Task: estimate the r2SCAN+rVV10 result for trigonal InSe (#156).
Answer: calculated energy gap 0.4 eV
In the lab, InSe (phase not stated) shows a band gap of 1.27 eV (single crystal, n-type, long-wavelength photoresponse cut-off, photocurrent spectrum cut-off).

Task: estimate the HSE06 result for trigonal Pd3P2S8 (#164).
Answer: calculated energy gap 2.6 eV
In the lab, it shows an optical gap of 2.2 eV (approximate value).

Q: What does r2SCAN+rVV10 give for hexagonal TiPtGa (#194)?
A: The calculated energy gap is 0.0 eV.

Q: What does r2SCAN give for monoclinic LiTaOF4 (#5)?
A: The calculated energy gap is 5.2 eV.

Q: What does DD-r2SCANH with spin-orbit coupling give for 4H-CdBr2?
A: The calculated energy gap is 5.0 eV.
As measured, CdBr2 (R-3m) has a band gap of 4.5 eV.

Task: estimate the DD-r2SCANH result for rutile TiO2 (#136).
Answer: calculated energy gap 3.5 eV
Measurements on it find a band gap of 3.05 eV (rutile, crystalline).

Q: What does HSE06 give for cubic Sr2YSbO6 (#225)?
A: The calculated energy gap is 5.6 eV.

Q: What does PBE0 give for hexagonal In2AsP3O12 (#173)?
A: The calculated energy gap is 6.1 eV.

Task: estimate the PBEsol result for O3-NaScO2.
Answer: calculated energy gap 4.0 eV

Q: What does HSE06 give for hexagonal WSi2N4 (#194)?
A: The calculated energy gap is 2.6 eV.

Q: What does HSE06 give for TlPbSCl (Cmcm)?
A: The calculated energy gap is 1.7 eV.

Task: estimate the PBEsol result for rhombohedral Ni5Be4Si3 (#166).
Answer: calculated energy gap 0.0 eV